Computed values

r2SCAN ΔSCF on r2SCAN+rVV10 geometries gives a C atom (in C4H8O; bonded to H, O and C, and to O of the surface) of reacted butanal (inserted into a surface Si-O bond) on dehydrated a-SiO$_2$ (strained, exposed Si sites, 1.4 free OH nm⁻²) (surface coverage 0.69 nm⁻²) (remark: not checked against measurements; one small patch, and a learned potential made the glass; the surface is metastable, as it has a lower form; other products may be lower) a core-level C 1s binding-energy shift (relative to C bonded to H, O and C in gaseous butanal) of 0.26 eV, an initial-state part of the C 1s shift (relative to C bonded to H, O and C in gaseous butanal) of 1.54 eV and a final-state (screening) part of the C 1s shift (relative to C bonded to H, O and C in gaseous butanal) of -1.28 eV.